DFT results

When InAl2GaAsSb3 (space group Pm) is calculated with PBEsol, the bulk modulus is 54 GPa. We ran MACE-MPA-0 (machine-learned potential) on Ca2PdCuP2 (space group P-6m2) and found that its bulk modulus is 73 GPa. When WTa2Pt (space group P4/mmm) (in the WMo2Pt lattice) is calculated with PET-OMAD-S (machine-learned potential), the bulk modulus is 380 GPa. We ran PBEsol on TiTaNbIr (space group F-43m) and found that its bulk modulus is 228 GPa. When SrNi2Al9 (space group P6/mmm) is calculated with PBEsol, the bulk modulus is 85 GPa. We ran PBEsol on Zr6AgIn (space group Pm-3) and found that its bulk modulus is 110 GPa. We ran HSE06 on RuPt4 (space group I4/m) and found that its bulk modulus is 294 GPa. We ran r2SCAN on RhPt3 (space group Pmmm) and found that its bulk modulus is 276 GPa. We ran SevenNet-0 (machine-learned potential) on Ti4AuGaC2 (space group P-6m2) and found that its bulk modulus is 127 GPa. We ran PBEsol on Ga4B2As5Sb (space group P3m1) and found that its bulk modulus is 80 GPa. We ran rigid-ion Morse (force field) on Mg4ZnO5 (space group I4/mmm) and found that its bulk modulus is 172 GPa. We ran PBEsol on Cu2CaSiSe4 (space group I-42m) and found that its bulk modulus is 56 GPa. When Zn8S6SeTe (space group R3m) is calculated with PET-OMat-S (machine-learned potential), the bulk modulus is 62 GPa. When WRhAl (space group P3112) is calculated with PBEsol, the bulk modulus is 236 GPa. When ZrPt2Ag (space group I4/mmm) is calculated with HSE06, the bulk modulus is 196 GPa. We ran PBEsol on Ti3W2Ru (space group P4/mmm) and found that its bulk modulus is 214 GPa.